Computed values

Formula & Space group & Method & Magnetisation [T] & Spin polarisation at Fermi level [%] \\
\hline
orthorhombic Pt4 Zn9 Zr11 & Cmmm & r2SCAN & 0.029 & -14 \\